DFT results

* hcp Ru(10-10) roughened by a two-layer-high mound of about one monolayer of its own atoms, termination whose next layer down is at a depth of 0.78 Å, surface supercell area 92 Å²: LAK + Boltzmann transport (remark: the same calculation in r2SCAN missed its lab check) drift-momentum loss fraction 1 − p on electron scattering (specular = 0) 0.842, Δρ·d per surface, thick-film limit, averaged over current directions 5.69 μΩ cm nm, thickness-normalized surface resistivity contribution, Δρ·t per surface, thick film, [1$\bar{2}$10] current direction 7.78 μΩ cm nm, thickness-normalized surface resistivity contribution, Δρ·t per surface, thick film, [0001] current direction 3.62 μΩ cm nm
* bcc W(100) roughened by a half-monolayer strip of its own atoms between two straight steps, steps spaced roughly 12.7 Å apart, supercell area A = 80 Å²: PBEsol + spin-orbit coupling + Boltzmann transport (remark: the same calculation in r2SCAN missed its lab check; the bare face reconstructs in this cell) drift-momentum loss fraction 1 − p on electron scattering (specular = 0) 0.750, Δρ·d per surface, thick-film limit, averaged over current directions 15.15 μΩ cm nm, surface-induced resistivity increment times thickness, Δρ$_s$·d, per surface (thick film, step-parallel transport along [001]) 14.13 μΩ cm nm, thick-film resistivity increase times thickness per surface for current along [010], perpendicular to the steps 16.20 μΩ cm nm
* Al/Ti-terminated D022 Al3Ti(001) with a flat, clean surface, single primitive cell in the surface plane, no lateral supercell: LAK + Boltzmann transport (remark: the same calculation in r2SCAN missed its lab check on pure metals) drift-momentum loss fraction 1 − p on electron scattering (specular = 0) 0.117, surface-scattering contribution to the resistivity–thickness product per surface, thick-film limit 2.80 μΩ cm nm, complement of the specularity parameter, 1 - p, before structural relaxation (0 for specular scattering) 0.100, surface-scattering contribution to the resistivity–thickness product per surface, thick-film limit, for fully diffuse scattering (p = 0) 23.98 μΩ cm nm
* bcc Mo(100) under a thin melt-quenched SiO2 layer deposited with about 4 extra O atoms per nm², layer atom density 43 per nm², sample mean (N = 2), simulation cell area 159 Å²: LAK + Boltzmann transport (remark: the same calculation in r2SCAN missed its lab check; a learned potential made the layer; the bare face reconstructs in this cell) drift-momentum loss fraction 1 − p on electron scattering (specular = 0) 0.789, surface-scattering contribution to the resistivity–thickness product per surface, thick-film limit 10.61 μΩ cm nm
* TaN/IrAl(110) interface with a thin melt-quenched TaN layer on CsCl-type IrAl, layer atom density 43 per nm², sample mean (N = 2), simulation cell area 101 Å²: PBEsol + Boltzmann transport (remark: the same calculation in r2SCAN missed its lab check on pure metals; a learned potential made the layer; a wider cell would probably scatter more) drift-momentum loss fraction 1 − p on electron scattering (specular = 0) 0.411, Δρ·d per surface, thick-film limit, averaged over current directions 16.78 μΩ cm nm, thickness-normalized surface resistivity contribution, Δρ·t per surface, thick film, [001] current direction 11.55 μΩ cm nm, thickness-normalized surface resistivity contribution, Δρ·t per surface, thick film, [1$\bar{1}$0] current direction 21.84 μΩ cm nm
* fcc Cu(100) roughened by a compact island of about half a monolayer of its own atoms, lateral cell area of 102 Å²: PBEsol + Boltzmann transport (remark: the same calculation in r2SCAN missed its lab check) drift-momentum loss fraction 1 − p on electron scattering (specular = 0) 0.483, surface-scattering contribution to the resistivity–thickness product per surface, thick-film limit 5.54 μΩ cm nm
* θ-CuAl$_2$(001) (Al-term.) + 1 F(ads) per cell, lateral cell area of 144 Å²: PBEsol + Boltzmann transport (remark: the same calculation in r2SCAN missed its lab check on pure metals) drift-momentum loss fraction 1 − p on electron scattering (specular = 0) 0.283, surface-scattering contribution to the resistivity–thickness product per surface, thick-film limit 5.37 μΩ cm nm, diffuse scattering cross section per defect 15.9 Å², rise in ρd above the clean-surface value, normalised to one defect per nm² 3.02 μΩ cm nm
* Al/Pd-terminated B20 PdAl(210) with a flat, clean surface, cut with its top layer 0.21 Å above the next (Al/Pd) layer, primitive surface cell: LAK + Boltzmann transport (remark: the same calculation in r2SCAN missed its lab check on pure metals; leaves out conduction by topological surface states) drift-momentum loss fraction 1 − p on electron scattering (specular = 0) 0.641, Δρ·d per surface, thick-film limit, averaged over current directions 21.50 μΩ cm nm, thickness-normalized surface resistivity contribution, Δρ·t per surface, thick film, [001] current direction 18.25 μΩ cm nm, thickness-normalized surface resistivity contribution, Δρ·t per surface, thick film, [1$\bar{2}$0] current direction 24.86 μΩ cm nm, complement of the specularity parameter, 1 - p, before structural relaxation (0 for specular scattering) 0.664, surface-scattering contribution to the resistivity–thickness product per surface, thick-film limit, for fully diffuse scattering (p = 0) 33.54 μΩ cm nm
* Al-terminated L12 Al3Sc(100) with one adsorbed N atom per cell, 134 Å² surface cell: r2SCAN + Boltzmann transport (remark: this method missed its lab check on pure metals) drift-momentum loss fraction 1 − p on electron scattering (specular = 0) 0.542, surface-scattering contribution to the resistivity–thickness product per surface, thick-film limit 14.52 μΩ cm nm, diffuse scattering cross section per defect 69.9 Å², rise in ρd above the clean-surface value, normalised to one defect per nm² 18.74 μΩ cm nm
* C40 VSi2(0001) with a flat, clean surface, single primitive cell in the surface plane, no lateral supercell: r2SCAN + Boltzmann transport (remark: this method missed its lab check on pure metals; a lower electronic state was found but not used) drift-momentum loss fraction 1 − p on electron scattering (specular = 0) 0.096, Δρ·d per surface, thick-film limit, averaged over current directions 2.41 μΩ cm nm, surface-scattering resistivity × thickness per surface of a thick film, for transport along the more conductive of two perpendicular surface axes 1.80 μΩ cm nm, product of film thickness and surface-induced resistivity increase per surface (thick film, current along the more resistive of two orthogonal in-plane directions) 3.03 μΩ cm nm, complement of the specularity parameter, 1 - p, before structural relaxation (0 for specular scattering) 0.116, surface-scattering contribution to the resistivity–thickness product per surface, thick-film limit, for fully diffuse scattering (p = 0) 25.05 μΩ cm nm
* fcc Ir(111) with 7.8 F atoms per nm², deposited at random and annealed, mean of 2 samples, 102 Å² surface cell: PBEsol + Boltzmann transport (remark: the same calculation in r2SCAN missed its lab check) drift-momentum loss fraction 1 − p on electron scattering (specular = 0) 0.825, surface-scattering contribution to the resistivity–thickness product per surface, thick-film limit 4.85 μΩ cm nm
* D513 Cu2Al3(11-20) with 16.2 O atoms per nm², deposited at random and annealed, mean of 2 samples, 142 Å² surface cell: r2SCAN + Boltzmann transport (remark: this method missed its lab check on pure metals; a wider cell would probably scatter more) drift-momentum loss fraction 1 − p on electron scattering (specular = 0) 0.801, Δρ·d per surface, thick-film limit, averaged over current directions 22.76 μΩ cm nm, thickness-normalized surface resistivity contribution, Δρ·t per surface, thick film, [0001] current direction 28.16 μΩ cm nm, thickness-normalized surface resistivity contribution, Δρ·t per surface, thick film, [1$\bar{1}$00] current direction 17.31 μΩ cm nm
* (111) surface of Al$_3$Lu in the L1_2 structure after adsorption of one Cl atom per simulation cell, lateral cell area of 120 Å²: PBEsol + Boltzmann transport (remark: the same calculation in r2SCAN missed its lab check on pure metals) drift-momentum loss fraction 1 − p on electron scattering (specular = 0) 0.644, surface-scattering contribution to the resistivity–thickness product per surface, thick-film limit 13.64 μΩ cm nm, diffuse scattering cross section per defect 2.5 Å², rise in ρd above the clean-surface value, normalised to one defect per nm² 0.53 μΩ cm nm
* C54 TiSi2(001) roughened by a compact island of about half a monolayer of its own atoms, 157 Å² surface cell, with a the shortest axis and c the longest: LAK + Boltzmann transport (remark: the same calculation in r2SCAN missed its lab check on pure metals; the bare face reconstructs in this cell) drift-momentum loss fraction 1 − p on electron scattering (specular = 0) 0.753, Δρ·d per surface, thick-film limit, averaged over current directions 12.32 μΩ cm nm, thickness-normalized surface resistivity contribution, Δρ·t per surface, thick film, [100] current direction 13.33 μΩ cm nm, thickness-normalized surface resistivity contribution, Δρ·t per surface, thick film, [010] current direction 11.29 μΩ cm nm
* fcc Rh(110) roughened by 0.5 monolayer of its own atoms on random lattice sites, mean of 2 samples, 123 Å² surface cell: r2SCAN + Boltzmann transport (remark: this method missed its lab check) drift-momentum loss fraction 1 − p on electron scattering (specular = 0) 0.824, Δρ·d per surface, thick-film limit, averaged over current directions 4.92 μΩ cm nm, thickness-normalized surface resistivity contribution, Δρ·t per surface, thick film, [1$\bar{1}$0] current direction 3.91 μΩ cm nm, thickness-normalized surface resistivity contribution, Δρ·t per surface, thick film, [001] current direction 5.93 μΩ cm nm
* fcc Al(111) roughened by a half-monolayer strip of its own atoms between two straight steps, steps spaced roughly 14.7 Å apart, supercell area A = 83 Å²: PBEsol + Boltzmann transport (remark: the same calculation in r2SCAN missed its lab check) drift-momentum loss fraction 1 − p on electron scattering (specular = 0) 0.623, Δρ·d per surface, thick-film limit, averaged over current directions 5.56 μΩ cm nm, surface-induced resistivity increment times thickness, Δρ$_s$·d, per surface (thick film, step-parallel transport along [10$\bar{1}$]) 4.39 μΩ cm nm, thick-film resistivity increase times thickness per surface for current along [1$\bar{2}$1], perpendicular to the steps 6.74 μΩ cm nm
* Si-terminated fluorite NiSi2(111) roughened by 0.75 monolayer of its own atoms on random lattice sites, 151 Å² surface cell, as-cut distance 0.78 Å from the topmost layer to the (Ni) layer beneath, average of 2 structures: r2SCAN + Boltzmann transport (remark: this method missed its lab check on pure metals) drift-momentum loss fraction 1 − p on electron scattering (specular = 0) 0.726, surface-scattering contribution to the resistivity–thickness product per surface, thick-film limit 22.00 μΩ cm nm